First-principles data

PBEsol predicts that tetragonal PbTiO3 (space group P4mm) (remark: doubtful) has a lattice parameter c of 4.190 Å. In the lab, it shows a = 3.899, c = 4.153 Å (tetragonal perovskite, 298 K).